Simulation summary

With PET-OMat-S (machine-learned potential), we obtain for a 2D form of lead bromoiodide a highest zone-centre vibration of the computed cell of 124.7 cm⁻¹.
Calculations on In2Al2P3As [No. 8] with GFN1-xTB (tight binding) yield a highest zone-centre vibration of the computed cell of 412.6 cm⁻¹.
Calculations on Mg4Te3Se [P-43m] with PBE yield a highest zone-centre vibration of the computed cell of 282.5 cm⁻¹ and an energy of mixing from MgTe and MgSe in the F-43m structure of 13.05 meV/atom.
Calculations on Li2ZnCdP2 [No. 115] with PET-OMAD-S+D3(BJ) (machine-learned potential) yield a highest zone-centre vibration of the computed cell of 418.0 cm⁻¹ and an energy of mixing from LiZnP and LiCdP in the F-43m structure of 9.393 meV/atom.
With PBE, we obtain for Ca2SnO4 [Pbam] a highest zone-centre vibration of the computed cell of 580.5 cm⁻¹.
Calculations on zinc-blende tin monocarbide with PBEsol yield a highest zone-centre vibration of the computed cell of 630.0 cm⁻¹.
With PET-MAD-S 1.6 (machine-learned potential), we obtain for Ag2Au3In5 [No. 6] a highest zone-centre vibration of the computed cell of 161.5 cm⁻¹.
Calculations on PdCo6AgIn4 [Pmm2] with SevenNet-0 (machine-learned potential) yield a highest zone-centre vibration of the computed cell of 242.7 cm⁻¹.